Compound & Theory & Remark & Energy barrier for the surface reaction from the adsorbed initial state [eV] \\
\hline
H-transfer step from adsorbed CCHCHCHCC to the Mo(111) surface, CCHCHCHCC* → CCCHCHCC* + H* & rev-vdW-DF2 & this method missed its lab check & 0.62 \\
transfer of CH2CHCH from adsorbed Ru(CH2CHCH) to the Ru(0001) surface, leaving a Ru adatom & r²SCAN+rVV10//rev-vdW-DF2 & the same calculation in rev-vdW-DF2 missed its lab check & 0.30 \\